With PBE0-D3(BJ)//ωB97X-D3(BJ), we obtain for the gas-phase dissociative ionization e⁻ + SeHPh → SeH + Ph⁺ + 2 e⁻ (remark: not checked against measurements) a thermochemical onset at 0 K of 11.40 eV.
With CCSD(T)//ωB97X-D3(BJ), we obtain for the reaction TiBr3(g) + e⁻ → TiBr2⁻(g) + Br(g) (remark: not checked against measurements; a ground state's spin is unsure) a thermochemical onset at 0 K of 2.51 eV.
With ωB97M-V//ωB97X-D3(BJ), we obtain for the dipolar dissociation (DD) channel e⁻ + AsHF → H⁻ + [AsF]⁺ + e⁻ (gas phase) (remark: not checked against measurements) a thermochemical onset at 0 K of 11.25 eV.
With B2GP-PLYP-D3(BJ)//ωB97X-D3(BJ), we obtain for the gas-phase dissociative ionization e⁻ + 4-MeOC6H4NH2 → C7H8NO⁺ (SMILES COc1ccc([NH])cc1) + H + 2 e⁻ (parent molecule: 4-methoxyaniline) (remark: this method's mean absolute error is over its lab check's limit) a thermochemical onset at 0 K of 10.68 eV.